Computed values

| Crystal | System | Method | Remark | log10 of the reactive sticking probability at 300 °C, assuming no blocking by the layer |
|---|---|---|---|---|
| reaction Rh(EtCp)(cod)* → Rh(cyclo[CH2CH2CHCHCH2CHCHCH])(EtCp)* + H* on Rh(111) precovered with 5.7 NH per nm² | 1.57 nm² cell, cod: 1,5-cyclooctadiene | harmonic transition-state theory on optB88-vdW//rev-vdW-DF2 | the same calculation in rev-vdW-DF2 missed its lab check on clean surfaces' barriers; any barrier to entering the layer is left out; may be too fast, as any rise to the separated fragments isn't counted | -4.2 |
| *MoBr$_4$ → *MoBr$_3$ + *Br on CH$_3$*-precovered Mo(110), 7.1 CH$_3$* nm⁻² | cell cross-section 1.12 nm^2 | harmonic transition-state theory on RPBE//rev-vdW-DF2 | may be too fast, as any rise to the separated fragments isn't counted | -22.7 |
| (CH$_3$)$_3$CNH$_2$* → CH$_3$C(CH$_2$)(CH$_3$)NH$_2$* + H* on Ru(0001) at a DMPD precoverage of 1.3 nm⁻² | 1.59 nm² cell, dmpd: 2,4-dimethylpentadienyl | harmonic transition-state theory on rev-vdW-DF2 | this method missed its lab check on clean surfaces' barriers; any barrier to entering the layer is left out; may be too fast, as any rise to the separated fragments isn't counted | 0.0 |
| reaction Ir(MeCp)(cod)* → Ir(cod)* + (MeCp)* on Ir(211) precovered with 7.7 O per nm² | 1.82 nm² cell, cod: 1,5-cyclooctadiene | harmonic transition-state theory on RPBE//rev-vdW-DF2 | may be too fast, as any rise to the separated fragments isn't counted | -24.1 |